Task: estimate the LDA result for HfMgSb [P4/nmm].
Answer: density of states within about 0.2 eV of the Fermi energy 0.280 states/eV per atom

Q: What does HSE give for NiVSi(100) surface [Pnma] (5.9 Å thick film) (remark: doubtful: it includes the strain energy of another functional's geometry)?
A: The surface energy per unit area is 2.78 J/m2.

Task: estimate the PET-OMat-S (machine-learned potential) result for S substituting for As (site 3 of 3) in Ga8P5As3 [P1] (1 in 6).
Answer: energy of substitution -0.24 eV

Q: What does HSE give for a neutral Te vacancy (3-fold site) in Ag2Te2Se [P-1] (30-atom cell, from the pure elements) (remark: doubtful: it includes the strain energy of another functional's geometry)?
A: The defect formation enthalpy ΔHf is 0.55 eV.